First-principles data

- solid Cu2O (Pn-3m), etch reaction 1/2 Cu2O(s) + HCl(g) + 2 NH3(g) → CuCl(NH3)2(g) + 0.5 H2O(g): RPBE//r²SCAN+rVV10 (remark: only r2SCAN+rVV10 has a lab check's verdict) overall reaction energy per atom removed -0.69 eV
- bulk SrF2 (Fm-3m), etch reaction SrF2(s) + 2 CH3COOH(g) → Sr(CH3COO)2(g) + 2 HF(g): HSE06-D3(BJ)//r²SCAN+rVV10 (remark: only r2SCAN+rVV10 has a lab check's verdict) overall reaction energy per atom removed 3.80 eV
- clean Y2O3(111) surface of the bixbyite phase, reaction Y* + 3 CH3COOH(g) → Y vacancy holding 3 H + Y(CH3COO)3(g) at a top Y atom (originally bonded to 5 O), 1.94 nm² slab cell: ωB97M-V//r²SCAN+rVV10 (remark: r2SCAN+rVV10 missed its lab check on which materials etch) overall reaction energy per atom removed -0.95 eV
- clean α-Fe2O3(01-12) surface, reaction Fe* + 3 CH3OH(g) → Fe vacancy holding 3 H + Fe(OCH3)3(g) at a top Fe atom (originally bonded to 5 O), 1.35 nm² slab cell: rev-vdW-DF2//r²SCAN+rVV10 (remark: r2SCAN+rVV10 missed its lab check on which materials etch) overall reaction energy per atom removed 0.57 eV
- β-ZrF4(100) plus one ZrF4 formula unit, reaction Zr* + 4 F* + NH3(g) → ZrF3(NH2)(g) + HF(g) at the added Zr atom (originally bonded to 6 F), 1.54 nm² slab cell: RPBE//r²SCAN+rVV10 (remark: r2SCAN+rVV10 missed its lab check on which materials etch) overall reaction energy per atom removed 1.05 eV
- CuBr surface with (110) orientation, reaction Cu* + Br* + Hacac(g) → Cu vacancy + Cu(acac)(g) + HBr(g) at a top Cu atom (originally bonded to 3 Br), 1.78 nm² slab cell: HSE06-D3(BJ)//r²SCAN+rVV10 (remark: r2SCAN+rVV10 missed its lab check on which materials etch; the whole slab distorted, so it may not be the real surface) overall reaction energy per atom removed 3.70 eV
- fluorinated m-ZrO2(-111) with 18.0 F/nm², reaction Zr* + 4 F* + pyridine(g) → Zr vacancy + ZrF4(py)(g) (py = pyridine) at a top Zr atom (originally bonded to 6 F; already out on the surface, 6.4 Å from its lattice site), reconstructed surface, 1.33 nm² cell: r²SCAN+rVV10 (remark: not checked against measurements; the surface has many rebuilt forms, and lower ones may exist; the surface is metastable, as it has a lower form) overall reaction energy per atom removed 1.40 eV
- bulk CuCl (F-43m), etch reaction CuCl(s) + CH3CN(g) → CuCl(CH3CN)(g): r²SCAN+rVV10 overall reaction energy per atom removed 0.49 eV
- δ-ZnCl2 (100) slab, reaction Zn* + 2 Cl* + 2 SMe2(g) → Zn vacancy + ZnCl2(SMe2)2(g) at a top Zn atom (originally bonded to 4 Cl), 1.82 nm² slab cell: ωB97M-V//r²SCAN+rVV10 (remark: not checked against measurements) overall reaction energy per atom removed 0.92 eV
- NiCl2(10-14) with an extra NiCl2 formula unit, reaction Ni* + 2 Cl* + 2 THF(g) → NiCl2(THF)2(g) at the added Ni atom (originally bonded to 4 Cl), 1.44 nm² slab cell: r²SCAN+rVV10 (remark: not checked against measurements) overall reaction energy per atom removed -0.54 eV
- solid SnF4 (I4/mmm), etch reaction SnF4(s) + 3 CH3OH(g) → SnF(OCH3)3(g) + 3 HF(g): HSE06-D3(BJ)//r²SCAN+rVV10 (remark: only r2SCAN+rVV10 has a lab check's verdict) overall reaction energy per atom removed 2.50 eV
- β-ZrF4(-111), reaction Zr* + 4 F* + 3 Zn(C2H5)2(g) → Zr vacancy + ZrF(C2H5)3(g) + 3 ZnF(C2H5)(g) at a top Zr atom (originally bonded to 6 F), 1.80 nm² cell: rev-vdW-DF2//r²SCAN+rVV10 (remark: r2SCAN+rVV10 missed its lab check on which materials etch) overall reaction energy per atom removed 5.68 eV